DFT results

Q: What does DFT-PBEsol give for As$_4$Pt$_4$Zr$_3$ (space group I-42m)?
A: The formation energy from the elements is -0.8 eV atom⁻¹.

Task: estimate the PBEsol+D3(BJ) result for a (001)-cut slab of Ca$_4$LaSe$_5$ (roughly 15 Å in thickness, corresponding to a {100} face of the cubic parent).
Answer: electronic density of states near the Fermi level (within about 0.2 eV) 0.161 states/eV per atom

Task: estimate the PET-OMAD-S (machine-learned potential) result for In$_2$Rh$_2$Sn (space group P-3m1).
Answer: cell volume per atom 19 Å³/atom

Q: What does PBEsol+U give for Ba2UNiO6 (space group Fm-3m)?
A: The largest single-site spin moment (m$_{max}$) is 1.435 Bohr magnetons.